Calculated properties

compound, method, nearest-neighbour Al_ads–Ni_surf distance [Å], minimum Al(ads)-Al(surf) bond distance [Å], nearest-neighbour H_ads–Ni_surf distance [Å], d(Al–F) in the adsorbate [Å], d(Al–H) in the adsorbate [Å]
AlHF adsorbate on the Al/Ni-terminated NiAl(110) facet, rev-vdW-DF2, 2.32, 2.81, 1.55, 1.66, 1.88